{"compound": "BiAuSb2", "space_group": "C2/m", "method": "hybrid DFT (HSE06)", "calculated bandgap energy [eV]": 0.00}
{"compound": "PtHfSi", "space_group": "F-43m", "method": "hybrid DFT (HSE06)", "calculated bandgap energy [eV]": 1.69}
{"compound": "CeRb2Br4F2", "space_group": "C2/m", "method": "hybrid DFT (HSE06)", "calculated bandgap energy [eV]": 2.37}
{"compound": "NaIBr", "space_group": "C2/m", "method": "r2SCAN+rVV10", "calculated bandgap energy [eV]": 1.53}
{"compound": "C11H17ClO2", "space_group": "P-1", "method": "hybrid DFT (HSE06)", "calculated bandgap energy [eV]": 5.59}
{"compound": "Au2Ag5Ge", "space_group": "Pbam", "method": "DFT (r2SCAN)", "calculated bandgap energy [eV]": 0.00}
{"compound": "Cs2SiBrCl5", "space_group": "I4mm", "method": "hybrid DFT (HSE06)", "calculated bandgap energy [eV]": 3.99}
{"compound": "NbOIBr2", "space_group": "C2", "method": "r2SCAN+rVV10", "calculated bandgap energy [eV]": 1.42}
{"compound": "Rh3MnSc2", "space_group": "Cmmm", "method": "DFT (r2SCAN)", "calculated bandgap energy [eV]": 0.00}
{"compound": "NaPuCl4", "space_group": "P4/mmm", "method": "r2SCAN+U", "calculated bandgap energy [eV]": 1.66}
{"compound": "Na2H2Se", "space_group": "C2/c", "method": "hybrid DFT (HSE06)", "calculated bandgap energy [eV]": 4.20}
{"compound": "Sr2SeS", "space_group": "R-3m", "method": "hybrid DFT (HSE06)", "calculated bandgap energy [eV]": 3.16}
{"compound": "GaPb2LiCl6", "space_group": "R3", "method": "hybrid DFT (HSE06)", "calculated bandgap energy [eV]": 3.72}
{"compound": "CO2Cl2", "space_group": "C2/m", "method": "hybrid DFT (HSE06)", "calculated bandgap energy [eV]": 4.59}
{"compound": "NaVH2P2O8", "space_group": "C2/c", "method": "hybrid DFT (HSE06)", "calculated bandgap energy [eV]": 3.37}
{"compound": "GaSr2SbTe5", "space_group": "Cmc21", "method": "hybrid DFT (HSE06)", "calculated bandgap energy [eV]": 0.87}
{"compound": "C33H34BLiN2O6", "space_group": "P1", "method": "hybrid DFT (HSE06)", "calculated bandgap energy [eV]": 4.58}
{"compound": "VInSe3", "space_group": "P21/m", "method": "DFT (r2SCAN)", "calculated bandgap energy [eV]": 0.39}
{"compound": "C4H6S4", "space_group": "P21/c", "method": "hybrid DFT (HSE06)", "calculated bandgap energy [eV]": 1.80}
{"compound": "TaRhSr2O6", "space_group": "I4/m", "method": "hybrid DFT (HSE06)", "calculated bandgap energy [eV]": 3.03}
{"compound": "NaSn4P3O12", "space_group": "R3c", "method": "hybrid DFT (HSE06)", "calculated bandgap energy [eV]": 4.84}
{"compound": "ZnTeO4", "space_group": "Pnc2", "method": "DFT (r2SCAN)", "calculated bandgap energy [eV]": 1.10}
{"compound": "Ba3SbP", "space_group": "P21/c", "method": "hybrid DFT (HSE06)", "calculated bandgap energy [eV]": 1.30}
{"compound": "MnCu4S4", "space_group": "I-42m", "method": "hybrid DFT (HSE06)", "calculated bandgap energy [eV]": 0.00}
{"compound": "InScSr2Se5", "space_group": "Cmc21", "method": "r2SCAN+rVV10", "calculated bandgap energy [eV]": 1.77}
{"compound": "InAgF4", "space_group": "Cmmm", "method": "DFT (r2SCAN)", "calculated bandgap energy [eV]": 1.44}
{"compound": "RbMn(NO2)3", "space_group": "R3", "method": "hybrid DFT (HSE06)", "calculated bandgap energy [eV]": 3.91}
{"compound": "CoRh5", "space_group": "Pmmm", "method": "DFT (r2SCAN)", "calculated bandgap energy [eV]": 0.00}
{"compound": "Ag2CuAuF6", "space_group": "P-1", "method": "hybrid DFT (HSE06)", "calculated bandgap energy [eV]": 2.56}
{"compound": "Fe2Ba3O5Te", "space_group": "P4/mmm", "method": "hybrid DFT (HSE06)", "calculated bandgap energy [eV]": 1.21}
{"compound": "AuNiSrP", "space_group": "P4/nmm", "method": "hybrid DFT (HSE06)", "calculated bandgap energy [eV]": 0.00}
{"compound": "Mn6O11F", "space_group": "P1", "method": "r2SCAN+U", "calculated bandgap energy [eV]": 0.51}